AgVF6 (C2/m), (100) surface, 3.9 Å film by HSE → ionization potential 8.53 eV